DFT results

| Formula | Symmetry | Case | Functional | Density of states N(E) averaged over approximately E_F ± 0.4 eV [states/eV per atom] |
|---|---|---|---|---|
| Mg₂La₃In | C2/m | mercury dopant on an indium site, 1 out of 4 | r²SCAN+SOC | 0.935 |